Calculated properties

crystal	symmetry	system	functional	remark	result	experimental value
PbAgRbF6	P312, no. 149	-	optB88-vdW	doubtful: it relaxed to a cell whose proportions differ from the given one's by over 8%	formation energy -2.09 eV/atom	-
ordered Cd0.5Mg0.5O	P63/mmc, no. 194	-	SCAN+rVV10	-	volume 15.6 Å³/atom	-
ordered Ti3Mo0.5W0.5Co2	I4/mmm, no. 139	-	r²SCAN	-	volume 13.9 Å³/atom	-
MoTiTa2P4	Pmm2, no. 25	-	WC	doubtful: it includes the strain energy of another functional's geometry	formation energy -0.98 eV/atom	-
BaAuNaTeSe	P2, no. 3	-2.4% axial strain in the [010] direction	GGA-PBEsol	-	energy relative to the unstrained cell 1.110 meV/atom; uniaxial stress, positive in tension -0.465 GPa	-
Al2ZnMgSr	I-4m2, no. 119	-	MACE-MPA-0 (machine-learned potential)	-	volume 23.4 Å³/atom	-
Al4CuRh	P3m1, no. 156	-	PET-OMAD-S (machine-learned potential)	without LO-TO splitting	highest zone-center phonon frequency 338 cm-1	-
CClF3	Cmc21, no. 36	P = 4 GPa	rVV10	without LO-TO splitting	highest zone-center phonon frequency 1083 cm-1	-
ordered Sc0.75Ga0.25N	I4/mmm, no. 139	using the Sc3InN4 cell parameters	HSE06	-	computed smallest direct gap 1.717 eV	-
Pt2RhTi3	P4/mmm, no. 123	-	WC	-	density of states within about 0.2 eV of the Fermi level 1.102 states/eV per atom	-
AgCu3Br4Cl4	C2/m, no. 12	-	HSE06+D3(BJ)	doubtful	energy of mixing from AgBrCl and CuBrCl in the P2/m structure -8.952 meV/atom	-
wurtzite CdSe	-	-	AFQMC	-	cohesive energy 2.611 eV/atom	cohesive energy 484 kJ/mol, or 2.51 eV per atom (heats of formation)
ordered In0.25Al0.75Sb0.25As0.75	P3m1, no. 156	-	PET-OMAD-S (machine-learned potential)	-	bulk modulus 59 GPa	-
CdO	Fm-3m, no. 225	-	r2SCAN+D4	doubtful: the gap is so narrow that the bands may be crossed or inverted	computed band gap 0.09 eV	optical gap 2.5 eV
Zn2CdS3	P31m, no. 157	-	GGA-PBEsol	-	volume 20.9 Å³/atom	-
Cu2SnSiAs4	I-42m	-	HSE06	-	formation energy -0.03 eV/atom	-
Mo4Mn	R-3m, no. 166	-	HSE06	not the ground state; doubtful	bulk modulus 216 GPa	-
Ru3W5	P4/mmm, no. 123	-	LDA	-	volume 14.8 Å³/atom	-
Ruddlesden-Popper SnBa2O4	I4/mmm, no. 139	+3% axial strain in the [100] direction	G0W0+BSE	-	binding energy of the lowest direct exciton 0.517 eV; energy of the lowest bright exciton 4.710 eV; refractive index at 589 nm with excitons 2.019	-
Ga2Al2SiO8	C2/m, no. 12	-	N12	-	mean electronic relative permittivity 3.222; long-wavelength refractive index (mean over directions) 1.795	-
Cd6Te5Se	P31m, no. 157	-	B1WC	-	computed band gap 1.43 eV	-
TaMoPtNi	Pmmm	-	r²SCAN	-	phonon-limited resistivity at 300 K 15.1 μΩ cm	-
CuAu2Fe	P4/mmm, no. 123	-	GGA-PBEsol	without LO-TO splitting	highest zone-center phonon frequency 224 cm-1	-
InNi6Sb	P-6m2, no. 187	-	r²SCAN	-	formation energy -0.09 eV/atom	-